compound	space group	functional	energy above hull [meV/atom]	cohesive energy [eV/atom]	density [g/cm³]	formation energy with spin-orbit coupling [eV/atom]
CsTl2ClF2	P21/m	r²SCAN+rVV10	50	3.42	6.08	-1.938